Calculated properties

ferroelectric orthorhombic hafnia, complex formed by Mg on the Hf site and Sc on the Hf site, charge 0, spin 1/2, about C1 symmetry, nucleus: O with 2 Hf at 2.05 to 2.07 Å and 1 Sc at 2.16 Å, 2.67 Å from the atom with the most spin by HSE (remark: a lower, rearranged state exists; the electron may be partly the host's own) => integrated p spin density inside the atomic PAW sphere 0.042 electrons
HfZrO4 (Pc), W on Hf's site next to a vacancy of Zr, polar orthorhombic phase, Hf and Zr in alternate (001) planes, charge -1, spin 1/2, about C1 symmetry, nucleus: O with 1 Hf at 2.12 Å, 1 Zr at 2.13 Å and 1 O at 2.22 Å, with the most spin by HSE (remark: this charge is never the stable one) => integrated p spin density inside the atomic PAW sphere 0.669 electrons